Simulation summary

At the band alignment (HSE06, as a correction to r2SCAN) level, the (110) surface of CaCrO3 (Pnma) shows a ΔEc relative to InP (HSE06) of 0.02 eV, a HSE06 valence band offset (hole barrier) from InP of 0.75 eV and a minimum carrier injection barrier from InP at the lowest-energy surface in HSE06 of 0.02 eV. At the band alignment (HSE06, as a correction to r2SCAN) level, an alpha-SrSiO3(10-1) slab (C2/c, #15) shows a ΔEc relative to InP (HSE06) of 2.64 eV, a HSE06 valence band offset (hole barrier) from InP of 2.42 eV and a minimum carrier injection barrier from InP at the lowest-energy surface in HSE06 of 2.42 eV. At the band alignment (HSE06, as a correction to r2SCAN) level, an ilmenite MgSnO3(11-20) slab (against: InP) shows a ΔEc relative to InP (HSE06) of -0.24 eV, a HSE06 valence band offset (hole barrier) from InP of 3.40 eV and a lower of the HSE06 electron and hole injection barriers from InP of -0.24 eV. According to band alignment (HSE06, as a correction to r2SCAN), the (100) surface of silver niobium oxide (Ag2Nb4O11) (Cc, #9) (remark: from the mean of two faces 0.9 eV apart) has a ΔEc relative to InP (HSE06) of -0.62 eV, a HSE06 valence band offset (hole barrier) from InP of 3.02 eV and a minimum carrier injection barrier from InP at the lowest-energy surface in HSE06 of -0.62 eV. According to band alignment (HSE06, as a correction to r2SCAN), the (100) surface of Sc2GeO5 (C2/c) (remark: about 0.8 eV less on a face of like energy) has a ΔEc relative to InP (HSE06) of 2.77 eV. According to band alignment (HSE06, as a correction to r2SCAN), the (121) surface of orthorhombic LaGaO3 (Pnma) has a ΔEc relative to InP (HSE06) of 2.22 eV, a HSE06 valence band offset (hole barrier) from InP of 1.88 eV and a minimum carrier injection barrier from InP at the lowest-energy surface in HSE06 of 1.88 eV. At the band alignment (HSE06, as a correction to r2SCAN) level, the (0001) surface of barium tantalum oxide (BaTa2O6) (P-31m, #162) (remark: about 2.6 eV less on a face of like energy) shows a ΔEc relative to InP (HSE06) of 4.80 eV. According to band alignment (HSE06, as a correction to r2SCAN+rVV10), a zircon-type ScVO4(110) slab (against: InP) has a ΔEc relative to InP (HSE06) of -0.63 eV, a HSE06 valence band offset (hole barrier) from InP of 3.38 eV and a lower of the HSE06 electron and hole injection barriers from InP of -0.63 eV. At the band alignment (HSE06, as a correction to r2SCAN+rVV10) level, the (001) surface of Sr4Zr3TiO12 (P-1) (against: InP) (remark: from the mean of two faces 1.9 eV apart; about 1.5 eV less on a face of like energy) shows a ΔEc relative to InP (HSE06) of 2.65 eV. At the band alignment (HSE06, as a correction to r2SCAN) level, the (110) surface of gadolinium iron oxide (Gd3FeO6) (Cmc21, #36) shows a ΔEc relative to InP (HSE06) of 2.65 eV, a HSE06 valence band offset (hole barrier) from InP of 0.35 eV and a minimum carrier injection barrier from InP at the lowest-energy surface in HSE06 of 0.35 eV. According to band alignment (HSE06, as a correction to r2SCAN), the (110) surface of AgBiW2O8 (C2/m) (remark: about 1.0 eV more on a face of like energy) has a ΔEc relative to InP (HSE06) of 0.81 eV.